crystal	space group	case	functional	result
Ni2SnBi	P-6m2	-	GGA-PBEsol	density of states within about 0.4 eV of the Fermi energy 0.549 states/eV per atom
Al3As8B5	Pm	-	LDA	density of states within about 0.4 eV of the Fermi energy 0.205 states/eV per atom
Co6Ge6Sc	P6/mmm	-	GGA-PBEsol	density of states within about 0.4 eV of the Fermi energy 0.745 states/eV per atom
Co2Fe3Ni7	P-4m2	-	r²SCAN	density of states within about 0.4 eV of the Fermi energy 0.508 states/eV per atom; spin polarization ratio near the Fermi energy -47.28 %; maximum spin magnetic moment on a single atom 3.042 Bohr magnetons
NbS8W3	Pmm2	keeping the NbW3Se8 lattice	rev-vdW-DF2	density of states within about 0.4 eV of the Fermi energy 0.271 states/eV per atom
C6Ta4VW	P3m1	keeping the Ta4WZrC6 lattice	GGA-PBEsol	density of states within about 0.4 eV of the Fermi energy 0.413 states/eV per atom
ScZn2	I4_1/amd	-	WC	density of states within about 0.4 eV of the Fermi energy 0.650 states/eV per atom
C6Si5V	P-4m2	uniaxial strain ∥ [001]: +1.5%	r²SCAN	density of states within about 0.4 eV of the Fermi energy 0.203 states/eV per atom